Simulation summary

marcasite-type ruthenium diphosphide | r²SCAN | bulk modulus: 201 GPa
zinc-blende ZnS in F$\bar{4}$3m, cubic | GGA-PBE | bulk modulus: 68 GPa; vs experimental value: bulk modulus = 76.5 GPa (sphalerite, isothermal)
Hg$_{4}$SeTe$_{3}$ in I$\bar{4}$2m, tetragonal | PET-MAD-S 1.6 (machine-learned potential) | bulk modulus: 40 GPa
In$_{3}$AlAs$_{4}$ in Pmm2, orthorhombic | GGA-PBEsol | bulk modulus: 60 GPa